Computed values

According to HSE06 hybrid DFT, a gallium atom occupying an aluminum lattice site (Ga_Al) (3-fold site) in Al5 Ba1 In1 Sr4 (space group P-6m2) (on 1 of 20 sublattice sites) (remark: doubtful: it includes the strain energy of another functional's geometry) has a substitution energy of -0.44 eV. At the HSE06 hybrid DFT level, a tantalum atom occupying a magnesium lattice site (Ta_Mg) in spinel Mg2VO4 (on 1 of 8 sublattice sites) shows a substitution energy of -0.10 eV. According to r2SCAN meta-GGA, a beryllium atom occupying a boron lattice site (Be_B) in B2 Ba1 O6 V1 (space group R-3) (on 1 of 8 sublattice sites) has a substitution energy of 0.80 eV. According to r2SCAN meta-GGA, a sodium atom occupying a silicon lattice site (Na_Si) in fluorite-type CoSi2 (on 1 of 16 sublattice sites) has a substitution energy of 3.37 eV. At the HSE06 hybrid DFT level, Ca substituting for Sr in SrMg11Pt (space group C2/m) (1 in 4) shows a substitution energy of 0.11 eV. At the r²SCAN+D3(BJ)-ATM level, a carbon atom occupying an oxygen lattice site (C_O) (site 1 of 4) in Ca1 Ga4 O7 (space group C2/c) (on 1 of 14 sublattice sites) shows a substitution energy of 7.68 eV. At the BEEF-vdW level, a bismuth atom occupying a cadmium lattice site (Bi_Cd) (site 5 of 6) in Cd6 Mg1 Se3 Te4 (space group R3m) (on 1 of 18 sublattice sites) (remark: doubtful: it includes the strain energy of another functional's geometry) shows a substitution energy of 1.57 eV. According to PBEsol+D3(BJ), F substituting for O (next to 3 Bi) in MgBi4O8 (space group P-1) (1 in 16) (remark: doubtful: it includes the strain energy of another functional's geometry) has a substitution energy of -1.50 eV. At the r²SCAN+D4+SOC level, a sodium atom occupying a strontium lattice site (Na_Sr) in F5 Sr1 Zn1 (space group C2/c) (on 1 of 4 sublattice sites) (remark: doubtful: it includes the strain energy of another functional's geometry) shows a substitution energy of 7.29 eV. At the r2SCAN meta-GGA level, a gold atom occupying a magnesium lattice site (Au_Mg) in Ag2 Ge1 Mg1 O4 (space group I-4) (on 1 of 4 sublattice sites) shows a substitution energy of 7.08 eV. According to HSE06 hybrid DFT, a copper atom occupying a palladium lattice site (Cu_Pd) (site 2 of 2) in Ge2 Na1 Pd3 (space group Imma) (on 1 of 18 sublattice sites) has a substitution energy of 1.30 eV. According to DFT-LDA, Nb substituting for Ta in HfTaC2 (space group R-3m) (1 in 7) (remark: doubtful: it includes the strain energy of another functional's geometry) has a substitution energy of 0.20 eV. At the r²SCAN+D3(BJ) level, an arsenic atom occupying a nitrogen lattice site (As_N) (site 5 of 5) in Al1 Ga7 N5 P3 (space group P3m1) (on 1 of 15 sublattice sites) shows a substitution energy of 1.62 eV. At the MACE-MPA-0 (machine-learned potential) level, a cadmium atom occupying an indium lattice site (Cd_In) in In1 Ta3 (space group Pm-3n) (on 1 of 8 sublattice sites) shows a substitution energy of 0.38 eV. According to r2SCAN meta-GGA, Cr substituting for Si (site 1 of 2) in Pt2Si (space group P31m) (1 in 9) (remark: doubtful) has a substitution energy of 2.37 eV. According to r2SCAN meta-GGA, a magnesium atom occupying a beryllium lattice site (Mg_Be) (site 2 of 2) in As4 Be2 Si1 Sn1 (space group I-4) (on 1 of 10 sublattice sites) has a substitution energy of -0.37 eV. At the rVV10 level, a rhodium atom occupying a cobalt lattice site (Rh_Co) (6-fold site) in Co2 In4 Sc3 (space group P-6) (on 1 of 6 sublattice sites) shows a substitution energy of -1.03 eV. According to PET-OMat-S (machine-learned potential), a germanium atom occupying a gallium lattice site (Ge_Ga) in Cu1 Ga2 Hf6 (space group P-62m) (on 1 of 6 sublattice sites) has a substitution energy of -0.65 eV. According to DFT (PBEsol), a lead atom occupying a gallium lattice site (Pb_Ga) (next to 3 Pd, 2 Pt and 6 Ti) in Ga2 Pd1 Pt1 Ti2 (space group P-6m2) (on 1 of 12 sublattice sites) has a substitution energy of 1.62 eV. According to PET-MAD-S 1.6 (machine-learned potential), an aluminum atom occupying a tungsten lattice site (Al_W) in D019 WIr3 (on 1 of 6 sublattice sites) has a substitution energy of -0.82 eV. According to HSE06 hybrid DFT, a gold atom occupying a magnesium lattice site (Au_Mg) (site 3 of 3) in In4 Mg9 (space group I4/m) (on 1 of 27 sublattice sites) has a substitution energy of -0.63 eV. According to vdW-DF3-opt1, an arsenic atom occupying a tellurium lattice site (As_Te) (next to 3 Sc) in Ge1 Sb2 Sc2 Te7 (space group P-3m1) (on 1 of 21 sublattice sites) (remark: doubtful: it includes the strain energy of another functional's geometry) has a substitution energy of 1.13 eV. At the r²SCAN+SOC level, a copper atom occupying a mercury lattice site (Cu_Hg) in Hg1 Mg1 Te3 Zn1 (space group Cm) (on 1 of 6 sublattice sites) (remark: doubtful: it includes the strain energy of another functional's geometry) shows a substitution energy of 0.75 eV. According to r²SCAN+SOC, a germanium atom occupying a bismuth lattice site (Ge_Bi) in Bi1 C2 Sc4 (space group R-3m) (on 1 of 4 sublattice sites) (remark: doubtful: it includes the strain energy of another functional's geometry) has a substitution energy of -0.10 eV.